Calculations on CdMg2ZnTe4 (space group Pmm2) with PET-OMat-S (machine-learned potential) yield a mixing energy relative to CdZn₃Te₄ and CdMg₃Te₄ in the Pmm2 structure of 6.080 meV per atom.